## tetragonal HfTaAg [P4/nmm, no. 129]
optB88-vdW results
mean density of states in a window of roughly ±0.4 eV centred on EF: 0.811 states/eV per atom

## monoclinic B3PAsSb(010) surface [Cm, no. 8], 3.4 Å film
r²SCAN results
⟨dNN⟩: 1.938 Å
geometric slab thickness excluding atomic radii: 2.553 Å
minimum atomic pair distance r_min: 1.846 Å

## Mg3PtAu2 [P4/mmm], (110) surface, 4.5 Å film
r²SCAN results
remark: doubtful
mean density of states in a window of roughly ±0.2 eV centred on EF: 0.479 states/eV per atom

## KH [Fm-3m], neutral H interstitial, 32-atom cell, K-rich
r²SCAN results
E_form: 2.0 eV

## TaV4Pd [Cmmm]
r²SCAN results
mean density of states in a window of roughly ±0.4 eV centred on EF: 0.935 states/eV per atom
formation energy referenced to the Cmmm phases of V5Pd and Ta5Pd: 22.70 meV per atom

## SnGe7 [Imm2], neutral Sn vacancy, 32-atom cell, Ge-rich
PET-MAD-S 1.6 (machine-learned potential) results
E_form: 2.7 eV

## trigonal CaYCu2Ge2 [P-3m1, no. 164]
r²SCAN results
mean density of states in a window of roughly ±0.2 eV centred on EF: 0.471 states/eV per atom

## orthorhombic Ta2Ge [Pnma, no. 62]
HSE results
calculated electronic band gap: 0.0 eV
experiment: Ta2Ge (phase not stated): band gap 0 eV (a metal, no gap)

## tetragonal Sc3PdAg2(101) surface [P4/mmm, no. 123], 9.5 Å film
r²SCAN results
⟨dNN⟩: 2.792 Å
geometric slab thickness excluding atomic radii: 8.435 Å
minimum atomic pair distance r_min: 2.645 Å

## orthorhombic TaFeCo2As2 [Pmc21, no. 26]
SevenNet-l3i5 (machine-learned potential) results
bulk modulus B0: 171 GPa

## Fe2P2O7 [C2/m], neutral O vacancy (site 1 of 3), 33-atom cell
HSE results
calculated energy separation between the highest filled and lowest empty states: 3.514 eV
net spin magnetization integrated over the cell: 24 Bohr magnetons
largest single-site spin moment (m_max): 3.647 Bohr magnetons

## orthorhombic tritin tetroxide [Pbam, no. 55]
mBJ results
50th-percentile optical transition energy: 5.944 eV

## trigonal RbGaSbH(11-20) surface [P3m1, no. 156], 4.4 Å film
LDA results
ionization potential (IP): 3.8 eV

## trigonal TiSnPt2S8 [P3m1, no. 156], point defect As_S (site 5 of 8), 1 in 32
HSE results
calculated energy separation between the highest filled and lowest empty states: 0.000 eV

## trigonal ZrSn2S6 [P-31m, no. 162], isolated sheet, 3 layers
r2SCAN+D3(BJ) results
cleavage energy: 0.3 J/m2

## trigonal Fe6Co5Ni(10-10) surface [P-3m1, no. 164], 10.3 Å film
HSE results
WF: 4.0 eV

## rhombohedral ordered In0.25Ga0.75P0.25As0.75 [R3m, no. 160]
DD-r2SCANH results
calculated max. energy gap near EF: 0.911 eV
calculated energy separation between the highest filled and lowest empty states: 0.911 eV

## RuO3 [P6322], P substituting for O, 1 in 18
OFR2 results
remark: doubtful: it includes the strain energy of another functional's geometry
energy of substitution: -1.8 eV

## YGeS [P4/nmm], (101) surface, 13.7 Å film
GGA-PBEsol results
WF: 4.2 eV

## rutile SnO2 [P42/mnm], (101) surface, 5.3 Å film
HSE12 results
remark: doubtful: it includes the strain energy of another functional's geometry
surface energy σ: 1.6 J/m2

## tetragonal uranium oxysulfide [P4/nmm, no. 129], point defect Br_S, 1 in 8
AM05+U results
net spin magnetization integrated over the cell: 16.51 Bohr magnetons
largest single-site spin moment (m_max): 2.099 Bohr magnetons

## CaLa2Ru [C2/m], (100) surface, 18.8 Å film
rev-vdW-DF2 results
remark: doubtful: it includes the strain energy of another functional's geometry
surface energy σ: 0.5 J/m2

## orthorhombic Zr3TiVN5 [Imm2, no. 44]
GGA-PBEsol results
remark: not the ground state
E_f: -1.7 eV atom⁻¹

## rhombohedral BeCd3S2Te2 [R3m, no. 160], neutral point defect Cd_S (next to 1 Be), 32-atom cell
DD-RSH-CAM results
calculated max. energy gap near EF: 0.388 eV